DFT results

MoTeS/SnSe2 vdW heterojunction
functional: r2SCAN+rVV10 with HSE06 band edges
remark: this method failed a lab check: barrier for holes
hole barrier from the lower sheet into the upper: -0.275 eV

Hf2S(0001) (P6_3/mmc) deposited on Ge(111) (Fd-3m)
functional: r2SCAN+rVV10
remark: this method failed a lab check: work of separation
work of separation: 3.27 J/m²